First-principles data

Within WC, NiAs-type BeTe (remark: doubtful: it includes the strain energy of another functional's geometry) is found to have an energy relative to the zinc blende structure of 407.8 meV/atom.
Within RPA@r2SCAN, BAs (space group P63/mmc) is found to have an energy relative to the zinc blende structure of 1130 meV/atom.
GaSb (space group P4₂/mnm) was studied in PET-OMAD-S (machine-learned potential), where its energy relative to the zinc blende structure equals 77.07 meV/atom.
Within PBEsol+D3(BJ), wurtzite MgTe is found to have an energy relative to the zinc blende structure of 1.12 meV/atom.
Within PET-OMAD-S (machine-learned potential), SC16 GaAs (space group Pa-3) is found to have an energy relative to the zinc blende structure of 118.6 meV/atom.
InP (space group P-6m2) was studied in GFN1-xTB (tight binding), where its energy relative to the zinc blende structure equals 171.1 meV/atom.
Within r2SCAN+D3(BJ), cinnabar (HgS) (space group P3221) is found to have an energy relative to the zinc blende structure of -33.94 meV/atom.
CdO (space group Pm-3m) was studied in RPA@r2SCAN, where its energy relative to the zinc blende structure equals 327.0 meV/atom.
ZnSe (space group P6₃/mmc) was studied in PET-OMAD-S (machine-learned potential), where its energy relative to the zinc blende structure equals 272.9 meV/atom.
wurtzite BeSe was studied in DFT-LDA, where its energy relative to the zinc blende structure equals 5.57 meV/atom.
Within HSE, SiGe (space group P-3m1) (remark: doubtful: it includes the strain energy of another functional's geometry) is found to have an energy relative to the zinc blende structure of 13.92 meV/atom.
ZnTe (space group P6422) was studied in SCAN (remark: doubtful: it includes the strain energy of another functional's geometry), where its energy relative to the zinc blende structure equals 154.5 meV/atom.
Within GGA-PBEsol, AlP (space group P4₂/mnm) is found to have an energy relative to the zinc blende structure of 70.70 meV/atom.
AlSb (space group P4₂/mnm) was studied in r²SCAN, where its energy relative to the zinc blende structure equals 78.50 meV/atom.
Within GGA-PBEsol, wurtzite BP (space group P6₃mc) is found to have an energy relative to the zinc blende structure of 9.45 meV/atom.
wurtzite MgSe (space group P63mc) was studied in WC (remark: doubtful: it includes the strain energy of another functional's geometry), where its energy relative to the zinc blende structure equals -5.85 meV/atom.